We ran r²SCAN on Sc6In2B (Fm-3m) and found that its nearest neighbours (Sc–B) is 2.28 Å and its nearest neighbours (Sc–In) is 3.25 Å.
We ran r2SCAN shifted to the HSE06 gap on apatite-type Ba₅FO₁₂V₃ and found that its refractive index at 589 nm (across c) is 1.89 and its refractive index at 589 nm (along c) is 1.88.
We ran r²SCAN on Ag₅Al₄Zn₂ (C2/m) and found that its resistivity times mean free path along worst axis is 16.8 ×10⁻¹⁶ Ω m².
We ran r²SCAN on Cu₄GaGe (Imma) and found that its volume is 12.9 Å³/atom.
When GeN₂Ti₃ (P6₃/mmc) is calculated with r²SCAN, the interband ε2 (3 eV) is 9.2 and the interband ε2 (5 eV) is 8.0.
Measurements on ZrGe (Pnma) find a band gap of 0 eV (metallic, no gap). When FeB-type zirconium monogermanide is calculated with HSE06, the calculated band gap is 0.00 eV.
When Au₂Pd₃Ti (Cmmm) is calculated with r²SCAN, the calculated band gap is 0.00 eV.
When Y3RhIr2Zn2In (Amm2) is calculated with r²SCAN (remark: metallic, and in good metals electrons carry most of the heat), the bulk over shear modulus is 3.16, the longitudinal sound speed is 4.19 km/s, the transverse sound speed is 1.97 km/s, the mean sound speed is 2.22 km/s, the Debye temperature is 245 K and the minimum lattice thermal conductivity is 0.62 W/(m K).
When F₅KW (C2/c) is calculated with r2SCAN+U, the sizes of spin moments (with spin-orbit coupling, W) is 0.87 μB.
When AgBi₂IrO₆ (R3) is calculated with r²SCAN, the bulk modulus is 88 GPa.
We ran r²SCAN on CuPtRh₂ (I4̄m2) and found that its nearest neighbours (Rh–Cu) is 2.68 Å, its nearest neighbours (Rh–Pt) is 2.68 Å and its nearest neighbours (Rh–Rh) is 2.68 Å.
We ran r²SCAN on Tl2AgPdF6 (I4/m) and found that its mean Bader charge (Tl) is 0.90 e, its mean Bader charge (Ag) is 1.00 e, its mean Bader charge (Pd) is 1.45 e and its mean Bader charge (F) is -0.71 e.